Compound	Space group	System	Theory	Remark	Minimum resonant phonon-scattering frequency, sharp or broad, from the phase shifts δ(ω) [THz]
4H-SiC	P63mc	Sb on C's site, 4H polytype, hexagonal (h) C site, neutral, 1 unpaired electron	HSE06 (partly with r2SCAN force constants) + T-matrix	not checked against measurements; leaves out scattering by the defect's spin or reorientation; from a small supercell, whose images affect the defect strongly	3.6
rock salt MgO	-	nitrogen in an interstitial position (N_i), q = -1	r2SCAN + T-matrix	not checked against measurements; the defect's scattering is probably a little low; a charged defect's resonance can depend on the cell's size; rough, as an atom is too loosely held to be harmonic	2.8
diamond (C)	-	carbon monovacancy (V_C), q = +2	r2SCAN + T-matrix	not checked against measurements; a lower structure may have been missed; this charge state may not be the stable one	19